DFT results

| Compound | Space group | System | Functional | Remark | Substitution energy [eV] |
|---|---|---|---|---|---|
| ScCo4Sb2 | P42/mnm | Lu substituting for Sc, 1 in 4 | optPBE-vdW | doubtful: it includes the strain energy of another functional's geometry | -0.05 |
| intermetallic Hf$_{5}$PtZn$_{4}$ | P4/mmm | Hg on the Zn site (next to 8 Hf, 1 Pt and 5 Zn), site fraction 1/16 | DFT-PBEsol | - | 0.41 |
| Fe3Ir | P4/mmm | Pt substituting for Ir, 1 in 8 | PET-OMat-S (machine-learned potential) | - | -0.13 |
| mercury zinc telluride HgZn$_{2}$Te$_{3}$ | Cm | Cl on the Te site (site 1 of 6), site fraction 1/18 | SCAN+rVV10 | doubtful: it includes the strain energy of another functional's geometry | -0.11 |
| indium gallium nitride In$_{4}$GaN$_{5}$ | I$\bar{4}$ | C on the N site (next to 4 In), site fraction 1/15 | DFT (LDA) | doubtful: it includes the strain energy of another functional's geometry | 3.87 |
| intermetallic Ta$_{7}$Mo | P2/m | Ti on the Ta site (site 2 of 4), site fraction 1/28 | DFT-PBEsol | - | 0.11 |
| intermetallic TiV$_{2}$Pt$_{9}$ | P4/mmm | Ta on the vanadium site, site fraction 1/8 | MACE-MPA-0 (machine-learned potential) | - | -0.78 |
| Co2ZrSi2 | I4/mmm | In substituting for Co, 1 in 10 | DFT-PBEsol | - | 3.37 |
| palladium silver tin antimonide Pd$_{5}$Ag$_{7}$Sn$_{3}$Sb | Pm | Pb on the Ag site (site 6 of 7), site fraction 1/14 | MACE-MPA-0 (machine-learned potential) | - | 0.64 |
| Nb4Al2CN | P-3m1 | Bi substituting for Nb (next to 3 C), 1 in 16 | DFT-r2SCAN | - | 5.73 |
| indium gallium antimonide InGa$_{6}$Sb$_{7}$ | P1 | Cd on the Ga site (site 1 of 3), site fraction 1/12 | DFT-PBEsol | doubtful | 0.50 |
| intermetallic V$_{3}$W | P4/mmm | Mo on the W site, site fraction 1/8 | MACE-MPA-0 (machine-learned potential) | - | -0.04 |